DFT results

Crystal; Symmetry; Case; Method; Remark; Result
4H-carborundum; No. 186; Au on the C site, 4H structure, h site of the C sublattice, defect charge +1, 1 × 10^20 defects per cm³, scattering by free carriers omitted; r2SCAN + T-matrix and Boltzmann transport; this method missed its lab check on dopants that give free carriers; "mean phonon-defect scattering rate from the mass change alone (2 THz) 5.2 ns⁻¹; mean phonon-defect scattering rate from the mass change alone (3 THz) 70 ns⁻¹; mean phonon-defect scattering rate from the mass change alone (4 THz) 860 ns⁻¹; mean phonon-defect scattering rate from the mass change alone (6 THz) 130 ns⁻¹; mean phonon-defect scattering rate from the mass change alone (8 THz) 62 ns⁻¹; mean phonon-defect scattering rate from the mass change alone (12 THz) 79 ns⁻¹"
cubic indium sesquioxide; -; Na on the In site, In(C2) site, charge q = 0, n_def = 1e20 cm⁻³; PBEsol (partly with r2SCAN force constants) + T-matrix and Boltzmann transport; the same calculation in r2SCAN missed its lab check; "mean phonon-defect scattering rate from the mass change alone (0.5 THz) 0.011 ns⁻¹; mean phonon-defect scattering rate from the mass change alone (1 THz) 0.16 ns⁻¹; mean phonon-defect scattering rate from the mass change alone (1.5 THz) 0.74 ns⁻¹; mean phonon-defect scattering rate from the mass change alone (2 THz) 2.2 ns⁻¹; mean phonon-defect scattering rate from the mass change alone (3 THz) 9.7 ns⁻¹; mean phonon-defect scattering rate from the mass change alone (4 THz) 32 ns⁻¹"
zinc-blende GeSi; F-43m; Re on Ge's site, ordered model, charge -1, no free-carrier scattering, 1e20 defects/cm³; PBEsol (partly with r2SCAN force constants) + T-matrix and Boltzmann transport; "the same calculation in r2SCAN missed its lab check on dopants that give free carriers; the real, disordered material conducts heat much less well"; "mean phonon-defect scattering rate from the mass change alone (0.5 THz) 0.032 ns⁻¹; mean phonon-defect scattering rate from the mass change alone (1 THz) 0.71 ns⁻¹; mean phonon-defect scattering rate from the mass change alone (1.5 THz) 8.1 ns⁻¹; mean phonon-defect scattering rate from the mass change alone (2 THz) 120 ns⁻¹; mean phonon-defect scattering rate from the mass change alone (3 THz) 32 ns⁻¹; mean phonon-defect scattering rate from the mass change alone (4 THz) 32 ns⁻¹"
rutile tin(IV) oxide; -; Na on the Sn site, defect charge -3, concentration 1e20 cm⁻³, carrier-phonon scattering not included; HSE06 (partly with r2SCAN force constants) + T-matrix and Boltzmann transport; "the same calculation in r2SCAN missed its lab check on dopants that give free carriers; the change in the bonds probably reaches beyond the atoms calculated"; "mean phonon-defect scattering rate from the mass change alone (1.5 THz) 0.45 ns⁻¹; mean phonon-defect scattering rate from the mass change alone (2 THz) 1.4 ns⁻¹; mean phonon-defect scattering rate from the mass change alone (3 THz) 7.8 ns⁻¹; mean phonon-defect scattering rate from the mass change alone (4 THz) 27 ns⁻¹; mean phonon-defect scattering rate from the mass change alone (6 THz) 60 ns⁻¹; mean phonon-defect scattering rate from the mass change alone (8 THz) 33 ns⁻¹"
magnesium monoxide; No. 225; Ni on the Mg site, 1×10^20 uncharged defects per cm³, each with 2 unpaired electrons; PBEsol (partly with r2SCAN force constants) + T-matrix and Boltzmann transport; "the same calculation in r2SCAN missed its lab check; leaves out scattering by the defect's spin or reorientation"; "mean phonon-defect scattering rate from the mass change alone (2 THz) 0.24 ns⁻¹; mean phonon-defect scattering rate from the mass change alone (3 THz) 1.7 ns⁻¹; mean phonon-defect scattering rate from the mass change alone (4 THz) 9.1 ns⁻¹; mean phonon-defect scattering rate from the mass change alone (6 THz) 140 ns⁻¹; mean phonon-defect scattering rate from the mass change alone (8 THz) 34 ns⁻¹; mean phonon-defect scattering rate from the mass change alone (12 THz) 17 ns⁻¹"
monoclinic HfO2; P21/c; In on Hf's site, charge -1, no free-carrier scattering, 1e20 defects/cm³; HSE06 (partly with r2SCAN force constants) + T-matrix and Boltzmann transport; "the same calculation in r2SCAN missed its lab check on dopants that give free carriers; the host's anharmonic force constants fit less well than usual"; "mean phonon-defect scattering rate from the mass change alone (1.5 THz) 0.15 ns⁻¹; mean phonon-defect scattering rate from the mass change alone (2 THz) 0.51 ns⁻¹; mean phonon-defect scattering rate from the mass change alone (3 THz) 3.9 ns⁻¹; mean phonon-defect scattering rate from the mass change alone (4 THz) 16 ns⁻¹; mean phonon-defect scattering rate from the mass change alone (6 THz) 25 ns⁻¹; mean phonon-defect scattering rate from the mass change alone (8 THz) 39 ns⁻¹"
IGZO; No. 160; Ca on the Zn site, ordered structure, neutral charge state, defect concentration 1×10²⁰ cm⁻³; r2SCAN + T-matrix and Boltzmann transport; "this method missed its lab check; the real, disordered material conducts heat much less well"; "mean phonon-defect scattering rate from the mass change alone (0.5 THz) 0.00076 ns⁻¹; mean phonon-defect scattering rate from the mass change alone (1 THz) 0.013 ns⁻¹; mean phonon-defect scattering rate from the mass change alone (1.5 THz) 0.068 ns⁻¹; mean phonon-defect scattering rate from the mass change alone (2 THz) 0.27 ns⁻¹; mean phonon-defect scattering rate from the mass change alone (3 THz) 3.5 ns⁻¹; mean phonon-defect scattering rate from the mass change alone (4 THz) 10 ns⁻¹"
wurtzite ZnO; P63mc; Y on Zn's site, charge +1, no free-carrier scattering, 1e20 defects/cm³; PBEsol (partly with r2SCAN force constants) + T-matrix and Boltzmann transport; "the same calculation in r2SCAN missed its lab check on dopants that give free carriers; the longest shear waves are probably too slow"; "mean phonon-defect scattering rate from the mass change alone (0.5 THz) 0.0017 ns⁻¹; mean phonon-defect scattering rate from the mass change alone (1 THz) 0.027 ns⁻¹"
α-aluminium oxide; No. 167; Br on the O site, defect charge +1, concentration 1e20 cm⁻³, carrier-phonon scattering not included; HSE06 (partly with r2SCAN force constants) + T-matrix and Boltzmann transport; the same calculation in r2SCAN missed its lab check on dopants that give free carriers; "mean phonon-defect scattering rate from the mass change alone (2 THz) 0.49 ns⁻¹; mean phonon-defect scattering rate from the mass change alone (3 THz) 3.4 ns⁻¹; mean phonon-defect scattering rate from the mass change alone (4 THz) 20 ns⁻¹; mean phonon-defect scattering rate from the mass change alone (6 THz) 140 ns⁻¹; mean phonon-defect scattering rate from the mass change alone (8 THz) 68 ns⁻¹; mean phonon-defect scattering rate from the mass change alone (12 THz) 30 ns⁻¹"
zinc-blende InAs; F-43m; Zn on In's site, charge -1, no free-carrier scattering, 1e20 defects/cm³; PBEsol (partly with r2SCAN force constants) + T-matrix and Boltzmann transport; "the same calculation in r2SCAN missed its lab check on dopants that give free carriers; the change in the bonds probably reaches beyond the atoms calculated; the host's gap nearly or wholly closes in this functional"; "mean phonon-defect scattering rate from the mass change alone (0.5 THz) 0.014 ns⁻¹; mean phonon-defect scattering rate from the mass change alone (1 THz) 0.39 ns⁻¹; mean phonon-defect scattering rate from the mass change alone (1.5 THz) 7.8 ns⁻¹; mean phonon-defect scattering rate from the mass change alone (2 THz) 15 ns⁻¹"
monoclinic gallia; -; N on the O site, threefold-coordinated O site with two tetrahedral Ga neighbors, +1 charge state, N displaced off-site, free-carrier scattering neglected, defect concentration 1×10²⁰ cm⁻³; PBEsol (partly with r2SCAN force constants) + T-matrix and Boltzmann transport; the same calculation in r2SCAN missed its lab check on dopants that give free carriers; "mean phonon-defect scattering rate from the mass change alone (1.5 THz) 0.00033 ns⁻¹; mean phonon-defect scattering rate from the mass change alone (2 THz) 0.0012 ns⁻¹; mean phonon-defect scattering rate from the mass change alone (3 THz) 0.0074 ns⁻¹; mean phonon-defect scattering rate from the mass change alone (4 THz) 0.021 ns⁻¹; mean phonon-defect scattering rate from the mass change alone (6 THz) 1.5 ns⁻¹"
zinc-blende gallium monophosphide; -; Si on the P site, defect charge -1, concentration 1e20 cm⁻³, carrier-phonon scattering not included; HSE06 (partly with r2SCAN force constants) + T-matrix and Boltzmann transport; the same calculation in r2SCAN missed its lab check on dopants that give free carriers; "mean phonon-defect scattering rate from the mass change alone (0.5 THz) 1.5e-05 ns⁻¹; mean phonon-defect scattering rate from the mass change alone (1 THz) 0.00026 ns⁻¹; mean phonon-defect scattering rate from the mass change alone (1.5 THz) 0.0015 ns⁻¹; mean phonon-defect scattering rate from the mass change alone (2 THz) 0.0060 ns⁻¹; mean phonon-defect scattering rate from the mass change alone (3 THz) 0.061 ns⁻¹"
wurtzite InN; P63mc; As on In's site, charge +2, no free-carrier scattering, 1e20 defects/cm³; HSE06 (partly with r2SCAN force constants) + T-matrix and Boltzmann transport; the same calculation in r2SCAN missed its lab check on dopants that give free carriers; "mean phonon-defect scattering rate from the mass change alone (0.5 THz) 0.0021 ns⁻¹; mean phonon-defect scattering rate from the mass change alone (1 THz) 0.034 ns⁻¹; mean phonon-defect scattering rate from the mass change alone (1.5 THz) 0.18 ns⁻¹; mean phonon-defect scattering rate from the mass change alone (2 THz) 0.59 ns⁻¹; mean phonon-defect scattering rate from the mass change alone (3 THz) 6.8 ns⁻¹; mean phonon-defect scattering rate from the mass change alone (4 THz) 16 ns⁻¹"
zinc-blende gallium monoarsenide; -; Sb on the Ga site, defect charge +2, concentration 1e20 cm⁻³, carrier-phonon scattering not included; PBEsol (partly with r2SCAN force constants) + T-matrix and Boltzmann transport; "the same calculation in r2SCAN missed its lab check on dopants that give free carriers; the change in the bonds probably reaches beyond the atoms calculated; from a small supercell, whose images affect the defect strongly"; "mean phonon-defect scattering rate from the mass change alone (0.5 THz) 0.0080 ns⁻¹; mean phonon-defect scattering rate from the mass change alone (1 THz) 0.20 ns⁻¹; mean phonon-defect scattering rate from the mass change alone (1.5 THz) 3.1 ns⁻¹; mean phonon-defect scattering rate from the mass change alone (2 THz) 18 ns⁻¹; mean phonon-defect scattering rate from the mass change alone (3 THz) 10 ns⁻¹; mean phonon-defect scattering rate from the mass change alone (4 THz) 3.4 ns⁻¹"
zinc-blende BP; F-43m; As on P's site, neutral, 1e20 defects/cm³; HSE06 (partly with r2SCAN force constants) + T-matrix and Boltzmann transport; the same calculation in r2SCAN missed its lab check; "mean phonon-defect scattering rate from the mass change alone (1.5 THz) 0.073 ns⁻¹; mean phonon-defect scattering rate from the mass change alone (2 THz) 0.25 ns⁻¹; mean phonon-defect scattering rate from the mass change alone (3 THz) 1.7 ns⁻¹; mean phonon-defect scattering rate from the mass change alone (4 THz) 8.4 ns⁻¹; mean phonon-defect scattering rate from the mass change alone (6 THz) 170 ns⁻¹; mean phonon-defect scattering rate from the mass change alone (8 THz) 85 ns⁻¹"
zinc-blende aluminum monophosphide; -; W on the Al site, defect charge +1, spin moment 2 μB, concentration 1·10²⁰ cm⁻³, neglecting scattering by free electrons and holes; r2SCAN + T-matrix and Boltzmann transport; "this method missed its lab check on dopants that give free carriers; leaves out scattering by the defect's spin or reorientation"; "mean phonon-defect scattering rate from the mass change alone (1 THz) 1.6 ns⁻¹; mean phonon-defect scattering rate from the mass change alone (1.5 THz) 18 ns⁻¹; mean phonon-defect scattering rate from the mass change alone (2 THz) 260 ns⁻¹; mean phonon-defect scattering rate from the mass change alone (3 THz) 110 ns⁻¹; mean phonon-defect scattering rate from the mass change alone (4 THz) 67 ns⁻¹; mean phonon-defect scattering rate from the mass change alone (6 THz) 67 ns⁻¹"
wurtzite aluminium nitride; No. 186; As on the Al site, with 1 × 10²⁰ cm⁻³ of charge-neutral defects; PBEsol (partly with r2SCAN force constants) + T-matrix and Boltzmann transport; the same calculation in r2SCAN missed its lab check; "mean phonon-defect scattering rate from the mass change alone (2 THz) 0.51 ns⁻¹; mean phonon-defect scattering rate from the mass change alone (3 THz) 3.6 ns⁻¹; mean phonon-defect scattering rate from the mass change alone (4 THz) 20 ns⁻¹; mean phonon-defect scattering rate from the mass change alone (6 THz) 150 ns⁻¹; mean phonon-defect scattering rate from the mass change alone (8 THz) 60 ns⁻¹; mean phonon-defect scattering rate from the mass change alone (12 THz) 51 ns⁻¹"
sphalerite zinc monoselenide; -; Mg on the Zn site, with 1 × 10²⁰ cm⁻³ of charge-neutral defects; PBEsol (partly with r2SCAN force constants) + T-matrix and Boltzmann transport; the same calculation in r2SCAN missed its lab check; "mean phonon-defect scattering rate from the mass change alone (0.5 THz) 0.0077 ns⁻¹; mean phonon-defect scattering rate from the mass change alone (1 THz) 0.16 ns⁻¹; mean phonon-defect scattering rate from the mass change alone (1.5 THz) 1.4 ns⁻¹; mean phonon-defect scattering rate from the mass change alone (2 THz) 9.9 ns⁻¹; mean phonon-defect scattering rate from the mass change alone (3 THz) 39 ns⁻¹"
cubic BAs; F-43m; Ge on As's site, charge -1, no free-carrier scattering, 1e20 defects/cm³; r2SCAN + T-matrix and Boltzmann transport; "this method missed its lab check on dopants that give free carriers; the change in the bonds probably reaches beyond the atoms calculated"; "mean phonon-defect scattering rate from the mass change alone (1.5 THz) 0.00022 ns⁻¹; mean phonon-defect scattering rate from the mass change alone (2 THz) 0.00074 ns⁻¹; mean phonon-defect scattering rate from the mass change alone (3 THz) 0.0047 ns⁻¹; mean phonon-defect scattering rate from the mass change alone (4 THz) 0.027 ns⁻¹; mean phonon-defect scattering rate from the mass change alone (6 THz) 0.20 ns⁻¹; mean phonon-defect scattering rate from the mass change alone (8 THz) 0.27 ns⁻¹"
c-boron nitride; -; Cr on the B site, defect charge +1, spin moment 2 μB, concentration 1·10²⁰ cm⁻³, neglecting scattering by free electrons and holes; HSE06 (partly with r2SCAN force constants) + T-matrix and Boltzmann transport; "the same calculation in r2SCAN missed its lab check on dopants that give free carriers; leaves out scattering by the defect's spin or reorientation; from a small supercell, whose images affect the defect strongly"; "mean phonon-defect scattering rate from the mass change alone (3 THz) 0.27 ns⁻¹; mean phonon-defect scattering rate from the mass change alone (4 THz) 0.99 ns⁻¹; mean phonon-defect scattering rate from the mass change alone (6 THz) 8.4 ns⁻¹; mean phonon-defect scattering rate from the mass change alone (8 THz) 68 ns⁻¹; mean phonon-defect scattering rate from the mass change alone (12 THz) 190 ns⁻¹; mean phonon-defect scattering rate from the mass change alone (16 THz) 73 ns⁻¹"
aluminium antimonide; No. 216; Mg on the Al site, defect charge -1, concentration 1e20 cm⁻³, carrier-phonon scattering not included; HSE06 (partly with r2SCAN force constants) + T-matrix and Boltzmann transport; the same calculation in r2SCAN missed its lab check on dopants that give free carriers; "mean phonon-defect scattering rate from the mass change alone (0.5 THz) 3e-05 ns⁻¹; mean phonon-defect scattering rate from the mass change alone (1 THz) 0.00059 ns⁻¹; mean phonon-defect scattering rate from the mass change alone (1.5 THz) 0.0055 ns⁻¹; mean phonon-defect scattering rate from the mass change alone (2 THz) 0.032 ns⁻¹; mean phonon-defect scattering rate from the mass change alone (3 THz) 0.044 ns⁻¹"
C; Fd-3m; Cl on C's site, charge -1, 2 unpaired electrons, no free-carrier scattering, 1e20 defects/cm³; HSE06 (partly with r2SCAN force constants) + T-matrix and Boltzmann transport; "the same calculation in r2SCAN missed its lab check on dopants that give free carriers; leaves out scattering by the defect's spin or reorientation; from a small supercell, whose images affect the defect strongly"; "mean phonon-defect scattering rate from the mass change alone (4 THz) 0.17 ns⁻¹; mean phonon-defect scattering rate from the mass change alone (6 THz) 1.1 ns⁻¹; mean phonon-defect scattering rate from the mass change alone (8 THz) 4.6 ns⁻¹; mean phonon-defect scattering rate from the mass change alone (12 THz) 73 ns⁻¹; mean phonon-defect scattering rate from the mass change alone (16 THz) 140 ns⁻¹; mean phonon-defect scattering rate from the mass change alone (24 THz) 67 ns⁻¹"
cubic gallium(III) antimonide; -; C on the Ga site, defect charge +1, concentration 1e20 cm⁻³, carrier-phonon scattering not included; r2SCAN + T-matrix and Boltzmann transport; this method missed its lab check on dopants that give free carriers; "mean phonon-defect scattering rate from the mass change alone (0.5 THz) 0.013 ns⁻¹; mean phonon-defect scattering rate from the mass change alone (1 THz) 0.25 ns⁻¹; mean phonon-defect scattering rate from the mass change alone (1.5 THz) 2.9 ns⁻¹; mean phonon-defect scattering rate from the mass change alone (2 THz) 15 ns⁻¹; mean phonon-defect scattering rate from the mass change alone (3 THz) 2.9 ns⁻¹"
diamond-cubic germanium; -; substitutional Rh impurity, defect charge -1, concentration 1e20 cm⁻³, carrier-phonon scattering not included; HSE06 (partly with r2SCAN force constants) + T-matrix and Boltzmann transport; "the same calculation in r2SCAN missed its lab check on dopants that give free carriers; rough, as its electronic state depends on the k-points; rough, as an atom is too loosely held to be harmonic; the force constants are rough"; "mean phonon-defect scattering rate from the mass change alone (0.5 THz) 0.0019 ns⁻¹; mean phonon-defect scattering rate from the mass change alone (1 THz) 0.035 ns⁻¹; mean phonon-defect scattering rate from the mass change alone (1.5 THz) 0.28 ns⁻¹; mean phonon-defect scattering rate from the mass change alone (2 THz) 2.8 ns⁻¹; mean phonon-defect scattering rate from the mass change alone (3 THz) 4.3 ns⁻¹; mean phonon-defect scattering rate from the mass change alone (4 THz) 1.9 ns⁻¹"
diamond cubic elemental silicon; No. 227; substitutional Zn impurity, defect charge -2, concentration 1e20 cm⁻³, carrier-phonon scattering not included; r2SCAN + T-matrix and Boltzmann transport; this method missed its lab check on dopants that give free carriers; "mean phonon-defect scattering rate from the mass change alone (1 THz) 0.050 ns⁻¹; mean phonon-defect scattering rate from the mass change alone (1.5 THz) 0.29 ns⁻¹; mean phonon-defect scattering rate from the mass change alone (2 THz) 1.2 ns⁻¹; mean phonon-defect scattering rate from the mass change alone (3 THz) 20 ns⁻¹; mean phonon-defect scattering rate from the mass change alone (4 THz) 67 ns⁻¹; mean phonon-defect scattering rate from the mass change alone (6 THz) 33 ns⁻¹"